Crystal & Symmetry & Functional & Remark & Result \\
\hline
tin vanadium fluoride (SnVF4) & Pc & r2SCAN+U+rVV10 & the magnetic order is undecided & net moment 0.34 μB/atom \\
yttrium gold ruthenium oxide (YAuRu2O6) & Cmcm & DFT-r2SCAN & - & energy of formation -1.60 eV/atom \\
indium iridium oxide (In2IrO5) & P-1 & DFT-r2SCAN & - & energy of formation -1.34 eV/atom \\
manganese aluminum carbide (Mn2AlC) & R-3m & DFT-r2SCAN & - & net moment 0.00 μB/atom \\
sodium lithium tetraborate & Fdd2 & diffusion Monte Carlo on cohesion (with LDA's fixed nodes, against r2SCAN) & - & correction by diffusion Monte Carlo to the cohesive energy -0.03 eV per atom \\
Sb2TeS2 & P2/c & DFT-HSE06 & - & computed band gap 0.46 eV \\
Mn-Fe compound Mn4Fe5 & I4/mmm & DFT-r2SCAN & - & energy of formation 0.03 eV/atom \\
scandium indium oxide (Sc2InO2) & I4/mmm & DFT-r2SCAN & - & excess of the states just below the Fermi level over those just above 6 %; density of states on the side that has fewer 0.29 per eV per atom \\